{"formula": "KBi(IO3)3(OH)", "sg": "P-1", "xc": "r²SCAN", "electron density of states mass [m_e]": 4.3, "effective density of conduction states at 300 K [per cm³]": 2.3e+20, "distance to the next conduction band [eV]": 0.04, "hole mass [m_e]": 2.6, "hole density of states mass [m_e]": 3.6, "effective density of valence states at 300 K [per cm³]": 1.7e+20}
{"formula": "Sr3Zn2Al4", "sg": "C2/m", "xc": "r²SCAN", "electrons per atom (filled shells, Zn 3d)": 10, "band centre from the Fermi level (filled shells, Zn 3d) [eV]": -7.16, "electrons per atom (filled shells, Al 3p)": 2.9, "band centre from the Fermi level (filled shells, Al 3p) [eV]": -1.70}
{"formula": "ordered NbSI0.5Cl0.5", "sg": "Imm2", "xc": "r²SCAN", "electron density of states mass [m_e]": 2.5, "effective density of conduction states at 300 K [per cm³]": 1e+20, "distance to the next conduction band [eV]": 0.32, "hole mass [m_e]": 2.5, "hole density of states mass [m_e]": 2.6, "effective density of valence states at 300 K [per cm³]": 1.1e+20}
{"formula": "Pt4Pd5", "sg": "I4/mmm", "xc": "HSE", "calculated band gap [eV]": 0.00}
{"formula": "Ca3Ag2InAl6", "sg": "R-3m", "xc": "r²SCAN", "interband ε2 (3 eV)": 12, "interband ε2 (5 eV)": 4.4}
{"formula": "La2Rh2Au", "sg": "P4/mbm", "xc": "r²SCAN", "unscreened plasma energy of free electrons [eV]": 3.36, "least unscreened plasma energy over polarisations [eV]": 3.24, "lowest plasmon [eV]": 11.09, "sunlight absorbed by an opaque piece [%]": 44, "daylight through a 10 nm film [%]": 21, "width of hyperbolic range [eV]": 0.00}
{"formula": "TiDyO3Cl", "sg": "C2/m", "xc": "r²SCAN", "electrons per atom (filled shells, Cl 3p)": 5.5, "band centre from the valence band top (filled shells, Cl 3p) [eV]": -1.61}
{"formula": "C15H15FN4O4", "sg": "P-1", "xc": "HSE", "calculated least direct gap [eV]": 4.11, "calculated band gap with spin-orbit coupling [eV]": 4.07}
{"formula": "AgInHfS4", "sg": "Imma", "xc": "r2SCAN shifted to the HSE06 gap", "refractive index at 589 nm (along a)": 3.15, "refractive index at 589 nm (along b)": 3.17, "refractive index at 589 nm (along c)": 3.04}
{"formula": "AuMgCa", "sg": "P4/nmm", "xc": "r²SCAN", "states at Fermi level with spin-orbit coupling [per eV per atom]": 0.55}
{"formula": "YK3Sb2Te6", "sg": "C2/m", "xc": "r2SCAN+rVV10 shifted to the HSE06 gap", "calculated onset above band gap [eV]": 0.18, "onset of direct absorption at 10 per μm [eV]": 2.11, "efficiency of an ideal solar cell 0.5 μm thick by direct absorption [%]": 19.1}
{"formula": "Ir8Cr", "sg": "I4/mmm", "xc": "r²SCAN", "site moments (Cr) [μB]": 2.04}